compound & system & method & remark & initial-state ΔBE(In 1s) vs. the In mean in the defect-free film [eV] & defect-induced initial-state shift in the In 1s binding energy of the same atom [eV] \\
\hline
InGaZnO4 in the amorphous phase & In atom (bonded to 5 O; to 6 O without the defect; 2.56 Å from the defect) at an O vacancy holding two H (charge 0; as two H on metals; the missing O was bonded to 3 In and 1 Ga; nearest metals Ga at 1.7 Å, In at 2.1 Å, In at 2.3 Å, In at 2.6 Å and Zn at 3.4 Å) & r²SCAN & not checked against measurements; a learned potential made the glass; with the core hole its sign may differ & 0.66 & 0.24 \\